rSCAN gives Cu2ScGaO4 [P-3m1, #164] a calculated minimum direct band gap of 2.028 eV.
HSE06 gives Sc2InN3 [P-3m1, #164] (on the lattice of Sc2GaN3) a calculated E_g of 2.13 eV.
r2SCAN gives TiTaW2Co12 [Amm2] a DOS near E_F (about ±0.4 eV) of 0.773 states/eV per atom.
PBEsol predicts that strontium titanate [R3m, #160] (+0.75% biaxial strain in the (11-20) plane) has a calculated E_g of 2.13 eV. Measurements on unstrained SrTiO3 (Pm-3m) find a band gap of 3.2 eV (bulk).
LDA predicts that layered Li2MnO3 [C2/m, #12] (+1.5% biaxial strain in the (001) plane) has a largest O–ligand distance in the first coordination shell of 2.134 Å and a strain along the (001) plane normal of -0.691 %.
MACE-MPA-0 (machine-learned potential) predicts that Ni2AuPb [Fm-3m, #225] has a G_VRH of 16.67 GPa, a Young's modulus E in the Hill approximation of 47.76 GPa, an elastic stiffness coefficient c11 of 121.8 GPa, an elastic stiffness coefficient c12 of 116.0 GPa, an elastic stiffness coefficient c44 of 42.60 GPa and a ν_H of 0.432.
HSE06@PBE gives In4GaAlN6 [Cm] (-2.4% uniaxial strain along [100]) a calculated minimum direct band gap of 1.566 eV.
PW91 predicts that SnGeO4 [Cmmm] (+1.5% uniaxial strain along [010], other dimensions held) has a calculated E_g of 0.53 eV.
SevenNet-0 (machine-learned potential) predicts that Sr2ZrPbO6 [P4mm, #99] has an elastic stiffness coefficient c44 of 17.73 GPa, a ν_H of 0.345, a v_L (polycrystal) of 4.985 km/s, a speed of sound (shear waves, polycrystal) of 2.422 km/s and a Debye temperature from elastic constants of 325.4 K.
rev-vdW-DF2 predicts that Sn6S [P-31c, #163] (+1% biaxial strain in the (0001) plane) has a strain along the (0001) plane normal of -0.851 %.
PBE predicts that ordered Sn0.625Si0.375 [P3m1, #156] has a formation energy of 0.20 eV per atom.
PBEsol gives MgCdTe2 [I-42d] (+2% uniaxial strain along [001]) a ⟨ε_⊥⟩ of -0.808 %.